{"compound": "HfO2/SiO2 dielectric stack on the (001) surface of Si0.75Ge0.25 constrained in plane to the Si lattice constant", "system": "Si atom (bonded to 1 O at 1.63 Å, 1 S at 1.99 Å and 2 Ge at 2.45 to 2.46 Å; bonded to the added S; 0.1 Å into the Si0.75Ge0.25 from the Si0.75Ge0.25/SiO2 interface at the channel's lower face) at a Si dangling bond (backed by two Ge and one O) with added S (charge 0; spin moment 1 μB; 0.8 Å into the amorphous SiO2 from the Si0.75Ge0.25/SiO2 interface at the channel's lower face) in a stack", "method": "PBEsol ΔSCF on HSE06 geometries", "remark": "atoms' shifts narrowly missed their lab check; one small model of the interface; the alloy is an ordered stand-in; includes a move of the unpaired electrons, which photoemission may not show; the frozen core made Si's shifts 12% too large in test molecules", "final-state (screening) contribution to the Si 2p binding energy shift relative to the same atom in the defect-free structure [eV]": -0.43}